{"formula": "gas-phase dissociative electron attachment e⁻ + GaMe(NMe2) → Ga(NMe2) + CH3⁻", "xc": "CCSD(T)//ωB97X-D3(BJ)", "remark": "not checked against measurements", "reaction threshold energy from thermochemistry at 0 K [eV]": 1.04}
{"formula": "gas-phase dissociative ionization e⁻ + IrCp(C2H4) → Ir(C2H4) + Cp⁺ + 2 e⁻", "xc": "CCSD(T)//ωB97X-D3(BJ)", "remark": "not checked against measurements", "reaction threshold energy from thermochemistry at 0 K [eV]": 12.35}
{"formula": "gas-phase dissociative ionization e⁻ + Mo(tBu)F5 → Mo(tBu)F4⁺ (as loosely held pieces) + F + 2 e⁻", "xc": "PBE0-D3(BJ)//ωB97X-D3(BJ)", "remark": "not checked against measurements", "reaction threshold energy from thermochemistry at 0 K [eV]": 11.20}
{"formula": "gas-phase dissociative electron attachment e⁻ + PH2(NEtMe) → PH(NEtMe) + H⁻", "xc": "B2GP-PLYP-D3(BJ)//ωB97X-D3(BJ)", "remark": "not checked against measurements", "reaction threshold energy from thermochemistry at 0 K [eV]": 2.52}
{"formula": "dissociative electron attachment to gas-phase Os(OH) giving OH⁻ and Os", "xc": "CCSD(T)//ωB97X-D3(BJ)", "remark": "not checked against measurements; includes a large, rough spin-orbit shift", "reaction threshold energy from thermochemistry at 0 K [eV]": 1.74}
{"formula": "the gas-phase dissociative electron attachment e⁻ + B2(OH)4 → HOBB(OH)2 + OH⁻", "case": "parent molecule: tetrahydroxydiboron", "xc": "PBE0-D3(BJ)//ωB97X-D3(BJ)", "remark": "not checked against measurements", "reaction threshold energy from thermochemistry at 0 K [eV]": 4.55}
{"formula": "gas-phase dissociative electron attachment e⁻ + C6H5Cl → C6H4Cl⁻ (SMILES Clc1[c]cccc1) + H", "case": "parent molecule: chlorobenzene", "xc": "PBE0-D3(BJ)//ωB97X-D3(BJ)", "remark": "not checked against measurements", "reaction threshold energy from thermochemistry at 0 K [eV]": 3.16}
{"formula": "gas-phase reaction e + Ag(PH3) → PH3⁺ + Ag + 2e", "xc": "B2GP-PLYP-D3(BJ)//ωB97X-D3(BJ)", "remark": "not checked against measurements", "reaction threshold energy from thermochemistry at 0 K [eV]": 9.90}
{"formula": "gas-phase dissociative electron attachment e⁻ + AlPhCl → AlPh⁻ + Cl", "xc": "B2GP-PLYP-D3(BJ)//ωB97X-D3(BJ)", "remark": "not checked against measurements", "reaction threshold energy from thermochemistry at 0 K [eV]": 3.40}
{"formula": "gas-phase dissociative ionization e⁻ + SiMe2(vinyl) → SiMe2 + C2H3⁺ + 2 e⁻", "xc": "r2SCAN-D4//ωB97X-D3(BJ)", "remark": "not checked against measurements", "reaction threshold energy from thermochemistry at 0 K [eV]": 12.01}
{"formula": "the gas-phase dissociative ionization e⁻ + SiO(OH) → Si(OH)⁺ + O + 2 e⁻", "xc": "PBE0-D3(BJ)//ωB97X-D3(BJ)", "remark": "not checked against measurements", "reaction threshold energy from thermochemistry at 0 K [eV]": 12.36}
{"formula": "gas-phase dissociative ionization e⁻ + RhCp(NH3) → Rh(NH3)⁺ + Cp + 2 e⁻", "xc": "ωB97M-V//ωB97X-D3(BJ)", "remark": "not checked against measurements", "reaction threshold energy from thermochemistry at 0 K [eV]": 9.24}